Crystal & Space group & Case & Functional & Remark & Result \\
\hline
Zr₅Sb₃As & P6₃/mcm & point defect In_Sb, 1 out of 12 & r2SCAN meta-GGA & - & electronic DOS in a window of about ±0.4 eV centered on the Fermi energy 0.503 states/eV per atom \\
Ba₂CoTaO₆ & Fm3̄m & - & AM05 & - & electronic DOS in a window of about ±0.4 eV centered on the Fermi energy 0.218 states/eV per atom \\
Hf₄SiN₃ & P6₃/mmc & - & v2-sregTM & - & electronic DOS in a window of about ±0.4 eV centered on the Fermi energy 0.365 states/eV per atom \\
TiCo & Pm3̄m & point defect Pb_Ti, 1 out of 16 & DFT (PBEsol) & - & electronic DOS in a window of about ±0.4 eV centered on the Fermi energy 1.100 states/eV per atom; spin polarisation in the vicinity of the Fermi level 9.41 %; maximum local spin moment 0.862 Bohr magnetons \\
Pt₅Sn₂ & P4/mmm & point defect Pd_Pt (12-fold site), 1 out of 20 & GAM & - & electronic DOS in a window of about ±0.4 eV centered on the Fermi energy 0.289 states/eV per atom \\
MgScRhZn & F4̄3m & point defect Pd_Rh, 1 out of 8 & r2SCAN+SOC & - & electronic DOS in a window of about ±0.4 eV centered on the Fermi energy 0.560 states/eV per atom \\
Pt₃NiCuAl₃ & R3 & - & r2SCAN meta-GGA & - & electronic DOS in a window of about ±0.4 eV centered on the Fermi energy 0.406 states/eV per atom \\
SrCaNiZn & R3m & point defect v_Zn⁰, supercell of 28 atoms & DFT (PBEsol) & - & electronic DOS in a window of about ±0.4 eV centered on the Fermi energy 0.670 states/eV per atom \\
VMo8 & I4/mmm & neutral Mo vacancy (next to 6 Mo and 2 V), 27-atom cell & DFT (PBEsol) & - & electronic DOS in a window of about ±0.4 eV centered on the Fermi energy 0.745 states/eV per atom \\
NiRhAl₄ & P4/mmm & - & mBEEF & - & electronic DOS in a window of about ±0.4 eV centered on the Fermi energy 0.437 states/eV per atom; mixing energy relative to RhAl₂ and NiAl₂ in the Fm3̄m structure 5.372 meV per atom \\
HfAuAl & P6̄m2 & point defect Au_Hf⁰, supercell of 36 atoms & r2SCAN meta-GGA & - & electronic DOS in a window of about ±0.4 eV centered on the Fermi energy 0.463 states/eV per atom \\
FeGeO3 clinopyroxene & C2/c & - & r2SCAN meta-GGA & doubtful & electronic DOS in a window of about ±0.4 eV centered on the Fermi energy 0.145 states/eV per atom \\
Ta₂VFe₃ & R3̄m & point defect Mn_V, 1 out of 4 & DFT (PBEsol) & - & electronic DOS in a window of about ±0.4 eV centered on the Fermi energy 1.264 states/eV per atom; spin polarisation in the vicinity of the Fermi level -10.97 %; net μ_spin per cell 7.332 Bohr magnetons; maximum local spin moment 0.716 Bohr magnetons \\
Y₂TaPd₉ & P4/mmm & point defect Bᵢ⁰, supercell of 24 atoms & DFT (PBEsol) & - & electronic DOS in a window of about ±0.4 eV centered on the Fermi energy 0.547 states/eV per atom \\
L12 NbRu₃ & Pm3̄m & point defect Al_Ru, 1 out of 24 & HSE06 hybrid DFT & - & electronic DOS in a window of about ±0.4 eV centered on the Fermi energy 0.792 states/eV per atom \\
Nb₃W₅ & Im3̄m & - & r2SCAN meta-GGA & - & electronic DOS in a window of about ±0.4 eV centered on the Fermi energy 0.510 states/eV per atom \\